Relaxed structures from a DFT study of these cases:
- solid Mg(C11H25N2Si)2 (C11H25N2Si has SMILES CC(C)[N-][Si](C)(C)CN1CCCCC1); molecular crystal
- gaseous Mg(C11H25N2Si)2 (C11H25N2Si has SMILES CC(C)[N-][Si](C)(C)CN1CCCCC1)

They can include metastable forms, forms that only their symmetry keeps from distorting, and reference structures, such as a clean host or a free molecule. Many lattices were held, and may come from another functional.

The crystal (Mg(C11H25N2Si)2), relaxed in rev-vdW-DF2 with the lattice free:
{"group": "P2_1/c", "cell": {"a": 15.926, "b": 10.42, "c": 16.515, "beta": 100.91}, "sites": [["C", "4e", 0.039, 0.6326, 0.1427], ["C", "4e", 0.0556, 0.0567, 0.7806], ["C", "4e", 0.0657, 0.1409, 0.6009], ["C", "4e", 0.0932, 0.1685, 0.0267], ["C", "4e", 0.1209, 0.168, 0.1766], ["C", "4e", 0.1397, 0.5368, 0.601], ["C", "4e", 0.1431, 0.0444, 0.0247], ["C", "4e", 0.1713, 0.0432, 0.1784], ["C", "4e", 0.1933, 0.5708, 0.9516], ["C", "4e", 0.2346, 0.0579, 0.439], ["C", "4e", 0.2449, 0.704, 0.2541], ["C", "4e", 0.2617, 0.6741, 0.9765], ["C", "4e", 0.2681, 0.5608, 0.2555], ["C", "4e", 0.2774, 0.5089, 0.3437], ["C", "4e", 0.3257, 0.6291, 0.0521], ["C", "4e", 0.3358, 0.2246, 0.4962], ["C", "4e", 0.363, 0.0017, 0.537], ["C", "4e", 0.3809, 0.2014, 0.2554], ["C", "4e", 0.4016, 0.0152, 0.0594], ["C", "4e", 0.4147, 0.0639, 0.2716], ["C", "4e", 0.4492, 0.2044, 0.7985], ["C", "4e", 0.4808, 0.7394, 0.3997], ["H", "4e", 0.0003, 0.6757, 0.8979], ["H", "4e", 0.0138, 0.576, 0.7358], ["H", "4e", 0.0244, 0.1458, 0.0242], ["H", "4e", 0.0301, 0.1102, 0.3731], ["H", "4e", 0.0467, 0.7119, 0.1875], ["H", "4e", 0.0528, 0.1474, 0.1786], ["H", "4e", 0.0593, 0.6679, 0.0864], ["H", "4e", 0.0618, 0.0924, 0.5407], ["H", "4e", 0.0642, 0.5251, 0.3238], ["H", "4e", 0.0733, 0.5689, 0.5999], ["H", "4e", 0.0864, 0.1408, 0.8142], ["H", "4e", 0.0962, 0.2288, 0.9724], ["H", "4e", 0.1162, 0.5079, 0.4676], ["H", "4e", 0.1465, 0.2274, 0.231], ["H", "4e", 0.1493, 0.5973, 0.8939], ["H", "4e", 0.1544, 0.5615, 0.0002], ["H", "4e", 0.1655, 0.5106, 0.7347], ["H", "4e", 0.1788, 0.6242, 0.6011], ["H", "4e", 0.1853, 0.7191, 0.278], ["H", "4e", 0.186, 0.1339, 0.4225], ["H", "4e", 0.2103, 0.0665, 0.022], ["H", "4e", 0.2167, 0.5197, 0.366], ["H", "4e", 0.2322, 0.7339, 0.489], ["H", "4e", 0.2347, 0.7418, 0.1907], ["H", "4e", 0.2395, 0.0666, 0.1821], ["H", "4e", 0.2698, 0.0505, 0.387], ["H", "4e", 0.2835, 0.21, 0.9684], ["H", "4e", 0.2933, 0.6217, 0.1053], ["H", "4e", 0.2939, 0.0939, 0.8456], ["H", "4e", 0.2954, 0.6916, 0.9249], ["H", "4e", 0.2959, 0.7389, 0.7924], ["H", "4e", 0.3251, 0.2108, 0.2869], ["H", "4e", 0.3273, 0.5605, 0.3869], ["H", "4e", 0.3328, 0.5551, 0.2391], ["H", "4e", 0.3375, 0.5281, 0.5536], ["H", "4e", 0.3684, 0.5083, 0.7419], ["H", "4e", 0.3743, 0.2088, 0.4475], ["H", "4e", 0.3786, 0.6986, 0.0685], ["H", "4e", 0.4004, 0.5051, 0.9866], ["H", "4e", 0.4067, 0.0357, 0.5928], ["H", "4e", 0.4223, 0.0041, 0.9997], ["H", "4e", 0.4265, 0.1047, 0.7891], ["H", "4e", 0.4294, 0.0436, 0.3385], ["H", "4e", 0.4406, 0.6832, 0.3503], ["H", "4e", 0.4458, 0.5411, 0.6053], ["H", "4e", 0.4575, 0.7196, 0.4574], ["H", "4e", 0.4659, 0.2227, 0.8656], ["H", "4e", 0.4699, 0.6584, 0.8843], ["H", "4e", 0.4745, 0.0507, 0.248], ["H", "4e", 0.4918, 0.7135, 0.7271], ["Mg", "4e", 0.2509, 0.1546, 0.6286], ["N", "4e", 0.1237, 0.2467, 0.1017], ["N", "4e", 0.2091, 0.0156, 0.6956], ["N", "4e", 0.2953, 0.101, 0.5139], ["N", "4e", 0.3522, 0.2322, 0.1681], ["Si", "4e", 0.1012, 0.0155, 0.6855], ["Si", "4e", 0.403, 0.1904, 0.0902]]}

A free molecule (22 C, 50 H, 1 Mg, 4 N and 2 Si atoms), relaxed in rev-vdW-DF2:
79
pbc="F F F"
H 1.049 0.699 -3.237
H 1.82 2.244 -3.695
H 0.053 2.039 -3.86
H -0.323 4.122 -2.433
H 1.436 4.325 -2.251
H 0.392 4.231 -0.804
H 3.679 -0.833 -2.787
H 4.123 -0.967 -1.062
H 3.06 0.355 -1.605
H 3.257 -3.369 -1.026
H 2.8 -3.238 -2.741
H 1.583 -3.725 -1.524
H -1.601 -4.631 -0.49
H -3.188 -3.896 -0.796
H -0.201 4.169 2.614
H 0.541 3.217 3.916
H -2.617 -3.606 1.613
H -1.058 -2.879 1.171
H -1.596 -3.159 -2.574
H -0.446 -2.608 -1.331
H 0.815 2.703 0.895
H 2.107 3.29 1.972
H -1.817 2.468 3.613
H -1.53 2.215 1.879
H 1.658 2.101 -1.247
H 1.329 -1.335 -2.274
H -3.847 -1.735 0.533
H -2.729 -1.119 1.774
H -1.706 -0.688 -2.261
H -3.261 -1.462 -1.844
H 2.343 0.851 1.51
H 2.069 1.156 3.249
H -0.161 0.706 4.191
H -1.431 0.051 3.13
H -2.389 2.787 -3.643
H -3.839 1.955 -3.051
H -2.442 1.012 -3.634
H -2.314 3.769 0.426
H -3.821 3.505 -0.488
H -2.488 4.424 -1.216
H 4.05 -1.901 2.803
H 4.154 -0.573 1.617
H 4.524 -2.239 1.127
H 0.807 -4.155 1.349
H 1.909 -3.996 2.741
H 2.553 -4.408 1.139
H -2.954 0.94 0.786
H -3.913 0.392 -0.596
H -0.011 -1.7 2.708
H 1.379 -1.042 3.582
N -0.377 1.609 -1.111
N 1.473 -1.327 -0.18
C 0.925 1.793 -3.232
C 0.548 3.834 -1.819
C 3.307 -0.707 -1.756
C 2.446 -3.066 -1.711
C -2.141 -3.67 -0.52
C 0.129 3.154 2.891
C -2.107 -2.993 0.85
C -1.518 -2.737 -1.558
C 1.206 2.657 1.926
C -1.052 2.182 2.873
C 0.712 2.306 -1.798
C 2.077 -1.591 -1.489
C -2.771 -1.622 0.794
C -2.193 -1.369 -1.545
C 1.604 1.218 2.239
C -0.587 0.76 3.164
C -2.736 1.911 -3.071
C -2.721 3.559 -0.576
C 3.855 -1.624 1.752
C 1.801 -3.795 1.66
C -2.87 0.572 -0.253
C 0.895 -1.079 2.581
N -2.135 -0.725 -0.203
N 0.439 0.29 2.201
Mg -0.027 -0.007 0.032
Si -2.032 1.949 -1.309
Si 2.041 -1.947 1.298
